[r2SCAN+rVV10] C4H10CuN12 [No. 14]: average Bader volume of Cu = 10.5 Å3, average Bader volume of C = 7.1 Å3, average Bader volume of N = 12.0 Å3, average Bader volume of H = 4.6 Å3
[r2SCAN+rVV10] CsRb2OsBr8 [P-1]: net spin moment = 0.00 Bohr magnetons per atom
[DFT (r2SCAN)] Zn2Cu2La3Si4 [No. 71]: average Bader volume of La = 22.3 Å3, average Bader volume of Cu = 14.6 Å3, average Bader volume of Zn = 18.9 Å3, average Bader volume of Si = 21.4 Å3
[DFT (r2SCAN)] ScCuOSe [No. 17]: NN Sc–O separation = 2.12 Å, NN Cu–Se separation = 2.22 Å